Computed values

Calculations on Cr2GaC (P63/mmc) with revPBE (remark: in its own antiferromagnetic order) yield a net magnetization of 0.00 μB per atom. With DFT (LDA), we obtain for cubanite (CuFe2S3) (Pnma) (remark: it relaxed far from the starting structure) a ΔE_f of -0.44 eV atom⁻¹. Experiment gives AgInSe2 (I-42d) a band gap of 1.2 eV. With r²SCANh, we obtain for chalcopyrite AgInSe2 (I-42d) a theoretical minimum vertical gap between the valence and conduction bands of 0.97 eV. Calculations on pyrochlore Y2Ti2O7 with PBE0 yield a highest Γ phonon frequency (with NAC) of 803 cm⁻¹.